DFT results

## CHCO on the (111) surface of iridium
rev-vdW-DF2 results
shortest C-Ir distance (adsorbate C, surface Ir): 2.08 angstrom
d_C–H of the adsorbed species: 1.10 angstrom
C-C bond length of the adsorbed species: 1.47 angstrom
d_C–O of the adsorbed species: 1.20 angstrom

## CH2CCH on Al/Ir-terminated IrAl(110)
rev-vdW-DF2 results
shortest C-Ir distance (adsorbate C, surface Ir): 2.07 angstrom
shortest C-Al distance (adsorbate C, surface Al): 2.29 angstrom
longest C-H bond length in the adsorbate: 1.10 angstrom
longest C-C bond length in the adsorbate: 1.43 angstrom